Computed values

We ran DFT-r2SCAN on Ni2PdIn3 (Cmmm) and found that its ρ is 8.640 g cm⁻³, its average nearest-neighbor distance ⟨dNN⟩ is 2.658 Å, its cell length a is 5.418 Å, its unit cell dimension b is 9.227 Å, its lattice parameter c is 4.369 Å and its avg. NN distance at the Pd site (10 neighbors) is 2.711 Å.

When Cu2CoSiTe4 (No. 121) is calculated with PET-OMat-S (machine-learned potential) (remark: not the ground state), the ΔEf is -0.02 eV per atom.

We ran rigid-ion Morse (force field) on Mg2SnSiO6 (No. 146) (-1.5% strain applied along the [0001] axis) and found that its atomic volume is 10.2 Å³ per atom.

We ran DFT-r2SCAN on the Sc-Ta-Ni-Ga compound ScTaNi2Ga2 (No. 26) and found that its atomic volume is 14.8 Å³ per atom.

When Sr3Hg3As2P (No. 174) (same cell size and shape as Ca3Hg3As2P) is calculated with DFT-PBE, the density of states N(E) averaged over approximately EF ± 0.2 eV is 0.367 states/eV per atom.

When a sheet of PtO2 (+0.8% biaxial strain in its plane) is calculated with HSE06@PBE, the valence band maximum below the vacuum level is 8.03 eV.

When ordered In0.5Ga0.5Se (No. 164) ((0001)-plane biaxial strain: -1.2%) is calculated with PBE+D3(BJ), the hole effective mass (harmonic mean over directions) is 0.191 m₀, the energy difference ΔE with respect to the unstrained lattice is 2.373 meV atom⁻¹ and the average in-plane normal stress (+ tensile, − compressive) is -1.135 GPa.

We ran DFT (LDA) on 1T-FeCl2 (P-3m1) and found that its density of states N(E) averaged over approximately EF ± 0.2 eV is 0.829 states/eV per atom, its Fermi-surface average of vF is 1.370 10⁵ m/s, its spin polarisation in the vicinity of the Fermi level is -100 % and its maximum site-projected spin moment is 3.384 μ_B. In the lab, FeCl2 (hexagonal, R-3m) shows an ordered moment of 4.4 μB (for Fe, neutron diffraction).

When Mo4AlSe8 (F-43m) is calculated with MACE-MPA-0 (machine-learned potential), the atomic volume is 20.8 Å³ per atom.

When magnesium zinc oxide (MgZn5O6) (No. 156) ((0001)-plane biaxial strain: +1%) is calculated with DFT-PBE, the CBM effective mass is 0.20 m₀.

When hafnium molybdenum selenide (HfMoSe4) (No. 115) is calculated with TPSS, the total magnetic moment per atom is 0.33 μB/atom.

We ran revPBE on GeSi3 (P3m1) (at 2 GPa) and found that its lowest Γ-point phonon frequency excluding acoustic modes (imaginary reported as negative) is 84.82 cm^-1.

When Ru2N (R-3m) is calculated with DFT-PBE, the density of states N(E) averaged over approximately EF ± 0.2 eV is 1.088 states/eV per atom and the Fermi-surface average of vF is 4.266 10⁵ m/s.

We ran SevenNet-0 (machine-learned potential) on Sr2SeSO2 (No. 9) and found that its Hill shear modulus is 15.29 GPa, its Hill Young's modulus EH is 41.10 GPa and its highest zone-center phonon frequency of the computed cell is 751.8 cm^-1.

When NiHgF3 (Pm-3m) (spins alternating (111) planes) is calculated with BLYP+U, the total magnetic moment per atom is 0.00 μB/atom.

We ran GW (G0W0@PBEsol) on Na3YF6 (Fm-3m) and found that its calculated smallest direct gap is 9.066 eV.

We ran DFT (LDA) on aluminum phosphide (AlP) (No. 186) (at a pressure of 10 GPa) (remark: without LO-TO splitting) and found that its highest-frequency Γ mode without LO–TO splitting is 489 cm^-1.

We ran PBE+U on Rb2FeSe2O6 (No. 166) and found that its atomic volume is 17.0 Å³ per atom.

We ran DFT-PBE on Sc2SeTe2 (No. 187) ((0001)-plane biaxial strain: -2%) (remark: doubtful) and found that its density of states N(E) averaged over approximately EF ± 0.2 eV is 0.064 states/eV per atom.

We ran DFT-r2SCAN on lithium manganese chromium fluoride (LiMnCrF6) (No. 102) and found that its total magnetic moment per atom is 0.89 μB/atom. Experimentally, LiMnCrF6 (phase not stated) has a saturation moment per atom of 0.456 μB (4.2 K).

We ran DFT (LDA) on Ge2SiN4 (No. 11) ((001)-plane biaxial strain: +2.4%) and found that its atomic volume is 11.8 Å³ per atom.

When SbVAs2Cl2 (No. 187) (same cell size and shape as SbVAs2Br2) is calculated with DFT-PBE, the density of states N(E) averaged over approximately EF ± 0.2 eV is 0.370 states/eV per atom, the spin polarisation in the vicinity of the Fermi level is 28.06 % and the maximum site-projected spin moment is 0.739 μ_B.

When Cd2Zn4S3Te3 (No. 8) ((001)-plane biaxial strain: +2%) is calculated with Stillinger-Weber (force field), the energy difference ΔE with respect to the unstrained lattice is 6.573 meV atom⁻¹ and the average in-plane normal stress (+ tensile, − compressive) is 2.021 GPa.

We ran DFT-PBE on CsCl-type CsBr and found that its calculated smallest direct gap is 4.430 eV. Experiment gives it a band gap of 7.3 eV (CsCl type, mostly low-temperature values).